Computed values

r2SCAN+rVV10 gives Pd3Se4 [C2/m] a plasma frequency along a of 3.28 eV, a plasma frequency along b of 3.43 eV, a plasma frequency along c of 3.81 eV and a highest plasma frequency of any direction of 4.13 eV. r2SCAN+rVV10 predicts that tellurantimony (antimony telluride) has a formation energy of -0.1 eV/atom. Measurements on it find a formation enthalpy of -56.5 kJ/mol, or -0.117 eV/atom (rhombohedral, 298 K). DFT-r2SCAN predicts that LuRuSi3 [P2/m] has a formation energy of -0.6 eV/atom. derived from AMSET without the carriers' screening of phonons (r2SCAN's bands fitted to HSE06's, with spin-orbit coupling), and from the phonons' Boltzmann equation (r2SCAN) gives SrPt2As2 [P21/c] (temperature: 300) a peak figure of merit with electrons at 600 K for the lattice scaled from 300 K of 0.45. DFT-r2SCAN gives TiVGeSi3 [P3112] a volume of 14 Å³/atom. DFT-r2SCAN predicts that perovskite yttrium scandate has a bulk modulus of 178 GPa. DFT-HSE06 predicts that Bi10SiF6 [P-1] has a theoretical band gap of 0.0 eV. Boltzmann equation in PET-MAD, on a structure that the potential relaxed and DFT didn't predicts that CdNiO3 [R-3] (temperature: 300) has a mean lattice thermal conductivity at 300 K by the Boltzmann equation in a learned potential of 7.70 W/(m K), a lattice thermal conductivity in its best direction at 300 K by the Boltzmann equation in a learned potential of 8.23 W/(m K), a lattice thermal conductivity in its worst direction at 300 K by the Boltzmann equation in a learned potential of 6.63 W/(m K), a ratio of the best direction's lattice thermal conductivity to the worst's at 300 K by the Boltzmann equation in a learned potential of 1.24, a mean lattice thermal conductivity with one isotope of each element at 300 K by the Boltzmann equation in a learned potential of 7.85 W/(m K) and a mean width of the phonons, as a share of their frequency, at 300 K by the Boltzmann equation in a learned potential of 1.59 %. DFT-r2SCAN predicts that NaDyF4 [P1] (remark: 4f levels left out) has a theoretical band gap of 8.3 eV. DFT-HSE06 gives Ga3Rh5O12 [C2/c] a theoretical band gap of 2.0 eV. r2SCAN, from the optical spectrum gives NbNi4Zn [F-43m] a plasma energy of the free electrons of 3.23 eV. r2SCAN, with independent particles predicts that Ni2ZnAl [Fm-3m] has a film's extinction coefficient k at 365 nm of 1.41 and a film's refractive index n at 365 nm of 2.57. DFT-r2SCAN predicts that Pb2GeO6 [P42/mnm] has a formation energy of -1.2 eV/atom. r2SCAN+U predicts that YTi3O6 [Ia-3] has a density of 4.57 g/cm³ and an energy above competing phases of 72 meV/atom. DFT-r2SCAN gives Ge2Mo2N5 [R3m] a shear modulus of 79 GPa and a Young's modulus of 190 GPa. rev-vdW-DF2 gives Pt2GaSe2 [P63/mmc] a formation energy of -0.4 eV/atom. DFT-HSE06 predicts that Au7InGa3Rh3O14 [P63] has a theoretical least direct gap of 2.19 eV and a theoretical band gap with spin-orbit coupling of 1.61 eV. DFT-r2SCAN predicts that Gd2WO6 [P212121] has a bulk modulus of 142 GPa. DFT-PBEsol predicts that Na3PO4 [Pmn21] has a bulk modulus of 52 GPa. r2SCANh predicts that Na2Zn4W4SiO16F6 [C2/m] has a formation energy of -2.4 eV/atom. Boltzmann equation in r2SCAN+rVV10 predicts that Al2CS [R-3m] (temperature: 300) has a mean lattice thermal conductivity at 300 K by the Boltzmann equation in r2SCAN of 68.09 W/(m K), a lattice thermal conductivity in r2SCAN with dispersion forces at 300 K in the worst direction of 3.71 W/(m K), a ratio of the best direction's lattice thermal conductivity to the worst's at 300 K by the Boltzmann equation in r2SCAN of 27.04, a mean width of the phonons, as a share of their frequency, in r2SCAN with dispersion forces at 300 K of 0.5 % and a share of the lattice thermal conductivity that is tunnelling between modes at 300 K by the Boltzmann equation in r2SCAN of 0.15 %. DFT-r2SCAN predicts that SrSnSeS2 [Pnma] (carriers: electrons, per-atom: 0.1) has a superconducting temperature with 0.1 electrons per atom in r2SCAN of 10.6 K, a superconducting temperature by anisotropic theory with 0.1 electrons per atom in r2SCAN of 11.3 K, an electron-phonon coupling λ with 0.1 electrons per atom in r2SCAN of 0.94 and a logarithmic mean energy of the phonons that couple with 0.1 electrons per atom in r2SCAN of 14.5 meV. r2SCAN+rVV10 gives KTlIn2TeSe3 [C2] a formation energy of -0.8 eV/atom. r2SCAN+rVV10 predicts that CuCdPtTiO6 [P2221] has a largest atomic moment of 0.59 μB, a magnetisation of 0.00 T and a lead of parallel spins over the best other order of -11 meV per magnetic atom. Meep, on r2SCAN predicts that Co3RuB5 [Cmcm] (gap: HSE06, wavelength: 248, period: 100, width: 30, height: 150) has a wire-grid extinction ratio at 248 nm of 39.4 dB and a wire-grid transmittance at 248 nm of 43 %. perturbation theory (r2SCAN) predicts that HgCdIn4Se8 [F-43m] (temperature: 600, bands: hse06, carriers: holes, doping: 19) has an electronic permittivity, as AMSET was given it of 9.5. r2SCAN+U predicts that the Cu2Ta4O11 (10-14) surface [R-3c] (remark: perhaps lowered by a distortion) has a surface energy of 0.9 J/m2. r2SCAN+D4 gives TiO(SeO3) [C2/m] a static dielectric constant of 29. r2SCAN+U predicts that K5Ni2O4F [P4/nmm] has a density of 2.81 g/cm³ and an energy above competing phases of 3 meV/atom. DFT-r2SCAN gives PtCu7 [Fm-3m] a net magnetic moment of 0.0 μB/atom. r2SCAN+rVV10 gives Sr8As5Br [I-4] a volume of 30 Å³/atom. DFT-r2SCAN gives CrB-type NbB [Cmcm] a ratio of the second-greatest to the greatest of the three principal plasma energies of 0.98, a share of sunlight that a flat surface absorbs of 43 %, a transmittance of daylight through a film 200 nm thick of 0.00 %, a plasmonic quality −ε1/ε2 at 555 nm of 0.00, a reflectance at 555 nm of 51 % and a contrast of the reflectance between polarisations at 555 nm of 3 points.